First-principles data

We ran DFT-PBEsol on Zn4S2SeTe (I-42m) and found that its computed smallest direct gap is 1.250 eV.
We ran GW (G0W0 from r2SCAN) on KNaHgTe2 (I-4m2) and found that its computed smallest direct gap is 1.070 eV.
When Al5P3Sb2 (R3m) is calculated with AM05, the computed smallest direct gap is 0.488 eV.
We ran DFT-HSE06 on Ba2LaNbO6 (R-3) (in the Ba2LaBiO6 lattice) and found that its computed smallest direct gap is 4.542 eV.